Computed values

## NiCo3La2Si4 (P-4m2)
DFT-r2SCAN results
lattice parameter along the a axis: 4.063 Å
length of lattice vector c: 9.841 Å